| Crystal | Space group | Method | Result | experiment |
|---|---|---|---|---|
| tetragonal Li8Mg | I4/mmm, No. 139 | r2SCAN | density ρ 0.71 g cm⁻³; ΔE vs. competing phases 4 meV/atom; cohesive energy per atom 1.60 eV atom⁻¹; Fermi-level density of states 0.43 per eV per atom | - |
| cubic Ba4O3 | Pm-3m, No. 221 | optB86b-vdW | density ρ 5.84 g cm⁻³; ΔE vs. competing phases 63 meV/atom; Fermi-level density of states 0.34 per eV per atom | - |
| cubic ZrOS | - | r2SCAN | density ρ 4.94 g cm⁻³; ΔE vs. competing phases -30 meV/atom; cohesive energy per atom 6.63 eV atom⁻¹ | density 4.87 g/cm³ (cubic) |
| tetragonal MgSnSb2 | I-42d, No. 122 | r²SCAN+rVV10 | density ρ 4.68 g cm⁻³; ΔE vs. competing phases 22 meV/atom; cohesive energy per atom 2.91 eV atom⁻¹ | - |
| TlAg6F12 | R-3 | r2SCAN | density ρ 6.24 g cm⁻³; ΔE vs. competing phases 18 meV/atom; cohesive energy per atom 2.99 eV atom⁻¹ | - |
| rhombohedral Mn2Pd4AlSn | R-3m, No. 166 | r2SCAN | density ρ 9.16 g cm⁻³; ΔE vs. competing phases 9 meV/atom; cohesive energy per atom 4.34 eV atom⁻¹; Fermi-level density of states 0.33 per eV per atom | - |
| Ga2BiP | I-42d | r2SCAN | density ρ 6.22 g cm⁻³; ΔE vs. competing phases 60 meV/atom; cohesive energy per atom 3.05 eV atom⁻¹ | - |
| La2Fe2Co15 | R-3m | r2SCAN | density ρ 8.37 g cm⁻³; ΔE vs. competing phases 54 meV/atom; cohesive energy per atom 4.65 eV atom⁻¹; Fermi-level density of states 0.73 per eV per atom | - |
| monoclinic BeGeAsP | Cc, No. 9 | r²SCAN+rVV10 | density ρ 4.22 g cm⁻³; ΔE vs. competing phases 3 meV/atom; cohesive energy per atom 3.93 eV atom⁻¹ | - |
| rhombohedral As2Te2Se | R-3m, No. 166 | rev-vdW-DF2 | density ρ 6.03 g cm⁻³; ΔE vs. competing phases -15 meV/atom | - |
| monoclinic Bi4CdO9 | P2/c, No. 13 | r2SCAN | density ρ 8.81 g cm⁻³; ΔE vs. competing phases 32 meV/atom; cohesive energy per atom 3.65 eV atom⁻¹ | - |
| hexagonal Cr4ZnGaC2 | P-6m2, No. 187 | r2SCAN | density ρ 6.38 g cm⁻³; ΔE vs. competing phases 39 meV/atom; cohesive energy per atom 4.22 eV atom⁻¹; Fermi-level density of states 0.30 per eV per atom | - |